[DFT-PBEsol] Ta2W3N5 (Cm), (010) plane strained biaxially by +3%, remaining dimensions unchanged: density of states within about 0.2 eV of the Fermi level = 0.450 states/eV per atom, energy relative to the unstrained cell = 51.12 meV/atom, mean in-plane stress, positive in tension = 24.79 GPa
[PBE+D3(BJ)] In2BiF (P4/nmm), (001) plane strained biaxially by -2.4%, remaining dimensions unchanged: density of states within about 0.2 eV of the Fermi level = 0.263 states/eV per atom, energy relative to the unstrained cell = 7.745 meV/atom, mean in-plane stress, positive in tension = -1.822 GPa
[rev-vdW-DF2] Nb3Ni3SnGeSi2 (Pm): density of states within about 0.2 eV of the Fermi level = 0.617 states/eV per atom
[RPBE] ZrSi2CGe2 (P3m1): density of states within about 0.2 eV of the Fermi level = 0.437 states/eV per atom
[DFT-PBE] AuIn (Pm-3m): density of states within about 0.2 eV of the Fermi level = 0.446 states/eV per atom
[DFT (LDA)] hcp Al (P63/mmc), +1.5% shear deformation between [1-100] and [11-20] (remark: doubtful: the differences between the cells may be largely numerical noise or rounding): density of states within about 0.2 eV of the Fermi level = 0.413 states/eV per atom, mean Fermi velocity = 15.11 10⁵ m/s
[DFT-PBE] WC-type MoN: density of states within about 0.2 eV of the Fermi level = 0.565 states/eV per atom, mean Fermi velocity = 6.068 10⁵ m/s, energy relative to the P63mc structure = 95.60 meV/atom
[DFT (LDA)] NaGaSeTe (P4mm): density of states within about 0.2 eV of the Fermi level = 0.413 states/eV per atom, mean Fermi velocity = 7.007 10⁵ m/s
[SCAN] rammelsbergite (NiAs2) (Pnnm), +1.6% biaxial strain in the (001) plane: density of states within about 0.2 eV of the Fermi level = 0.385 states/eV per atom
[DFT-PBEsol] Mo2Ru5Co (Amm2), under biaxial strain of +2% in the (010) plane: density of states within about 0.2 eV of the Fermi level = 0.931 states/eV per atom
[DFT-PBE] α-Fe: density of states within about 0.2 eV of the Fermi level = 0.962 states/eV per atom, mean Fermi velocity = 3.936 10⁵ m/s, spin polarisation near the Fermi level = 47.38 %, shear modulus (Hill average) = 84.26 GPa, Young's modulus (Hill average) = 220.4 GPa, elastic constant C11 = 274.8 GPa [measured: shear modulus 82 GPa (polycrystal, electrolytic), Young's modulus 197 GPa (refined iron), C11 226 GPa (α, 298 K)]
[DFT-PBEsol] MnAu2 (I4/mmm), -3% biaxial strain in the (001) plane: density of states within about 0.2 eV of the Fermi level = 0.300 states/eV per atom, mean Fermi velocity = 8.494 10⁵ m/s, spin polarisation near the Fermi level = 1.13 %, largest spin moment on one atom = 3.700 μB, energy relative to the unstrained cell = 12.83 meV/atom, mean in-plane stress, positive in tension = -3.997 GPa [measured: unstrained MnAu2 (tetragonal, I4/mmm): ordered moment 3.04 μB (for Mn, 290 K)]
[DFT-PBEsol] TiNb3 (P2/m), same cell size and shape as HfNb3: density of states within about 0.2 eV of the Fermi level = 1.642 states/eV per atom
[r2SCAN+rVV10] SnReSe4 (P3m1), 2 GPa: density of states within about 0.2 eV of the Fermi level = 0.426 states/eV per atom, spin polarisation near the Fermi level = 8.12 %, largest spin moment on one atom = 2.050 μB
[WC] AgCuPdSb (F-43m), same cell size and shape as AgCuPdAl: density of states within about 0.2 eV of the Fermi level = 0.236 states/eV per atom, mean Fermi velocity = 9.877 10⁵ m/s
[DFT-PBEsol] Mn6RuPtN2 (P4/mmm) (remark: doubtful): density of states within about 0.2 eV of the Fermi level = 0.906 states/eV per atom, spin polarisation near the Fermi level = 28.26 %, largest spin moment on one atom = 3.089 μB
[AM05] MnPtAgGe (F-43m), same cell size and shape as MnCoAgGe: density of states within about 0.2 eV of the Fermi level = 0.378 states/eV per atom, mean Fermi velocity = 5.226 10⁵ m/s, spin polarisation near the Fermi level = 16.66 %, largest spin moment on one atom = 3.501 μB
[LDA (VWN)] MoReS4, sheet, +0.75% biaxial strain in its plane: density of states within about 0.2 eV of the Fermi level = 0.581 states/eV per atom
[DFT-PBEsol] Fe3Pt2Ni3 (Pmmm), -0.5% biaxial strain in the (010) plane: density of states within about 0.2 eV of the Fermi level = 0.716 states/eV per atom, spin polarisation near the Fermi level = -40.49 %, largest spin moment on one atom = 2.837 μB, energy relative to the unstrained cell = 0.602 meV/atom, mean in-plane stress, positive in tension = -1.582 GPa
[LAK] TaNbAsP (Imm2), +3% strain applied along the [100] axis (remark: doubtful: the k-mesh, or the interpolation on it, may be too coarse): density of states within about 0.2 eV of the Fermi level = 0.139 states/eV per atom
[TPSS] NbWS3Se (P3m1): density of states within about 0.2 eV of the Fermi level = 0.450 states/eV per atom
[PBE+D3(BJ)] AgSnTeSe (R3m) (remark: doubtful): density of states within about 0.2 eV of the Fermi level = 0.295 states/eV per atom
[DFT-PBE] HfTi2N2O (I4mm): density of states within about 0.2 eV of the Fermi level = 0.464 states/eV per atom
[revPBE] Hf2ZrTiSi4 (Pm), under biaxial strain of -0.8% in the (010) plane: density of states within about 0.2 eV of the Fermi level = 0.249 states/eV per atom